Calculated properties

## SiGeS2Se2 (Imma)
r²SCAN+D3(BJ) results
mean distance from Ge to its 4 nearest neighbours: 2.297 Å

## LaCu4In (F-43m, No. 216)
PET-OMat-S (machine-learned potential) results
lowest optical phonon at the zone centre (negative if imaginary): 99.84 cm⁻¹

## B2 RhAl (Pm-3m, No. 221), (111)-plane biaxial strain: -1%
HSE results
volume: 12.9 Å³/atom

## LaHS2 (P21/m)
HISS results
theoretical smallest direct gap: 3.772 eV